Calculated properties

Q: What does PBEsol give for the neutral Ti vacancy in beta′-TiNi₂Al (32-atom cell, from the pure elements)?
A: The E_form is 2.87 eV.

Task: estimate the HSE06 result for a (001) slab of ordered Zr₀.₅Ti₀.₅O₂ (about 8 Å thick ({001} on the underlying tetragonal axes), with Se for the outermost O).
Answer: calculated band gap 1.93 eV